- adsorbed W(CO)6 on alpha-cristobalite SiO2(101), 4.9 single SiOH/nm², molecular adsorption, coverage 0.61 nm⁻²: r2SCAN+rVV10 (remark: this method missed its lab check) ΔE_ads (negative means binding) -0.57 eV
- gaseous RuHF, name: fluorohydridoruthenium: ωB97M-V without VV10//ωB97X-D3(BJ) (remark: not checked against measurements; a ground state's spin is unsure) isotropic static electronic polarizability 5.68 Å^3
- interstitial F at the Σ5 (310)[001] symmetric tilt grain boundary in L12 Al3Sc, one solute atom per 1.06 nm²: RPBE (remark: not checked against measurements) Rice-Wang change in work of separation per solute atom, solute left in its as-cleaved position (negative if embrittling) -1.35 eV
- Ge dangling bond with two Ge and one O back bonds near the Ge(001)/GeO2 interface, 0.9 Å into the Ge from interface 1, total charge +1, reaction: Ge-H + H in a bond of the channel → bare Ge + H2: r²SCAN (remark: one path at one site in one model; more than one step, with one saddle converged; only H's modes are counted; not checked against measurements) ZPE correction to the forward barrier (H) -0.071 eV, ZPE correction to the forward barrier (D) -0.050 eV, ΔE_ZPE,rev (H) -0.069 eV, zero-point vibrational energy correction to the reverse activation barrier, deuterium isotope -0.049 eV, ZPE correction to the reaction energy (H) -0.001 eV, zero-point energy contribution to ΔE of reaction, with deuterium -0.001 eV